Compound	Symmetry	Theory	Modulus of rigidity (Hill average) [GPa]	Young's modulus E in the Hill approximation [GPa]	Elastic modulus C11 [GPa]	Elastic modulus C12 [GPa]	Elastic modulus C13 [GPa]
Bi1 Cl6 Li2 Rb1	#148	r2SCAN	7.77	20.02	33.57	11.11	8.06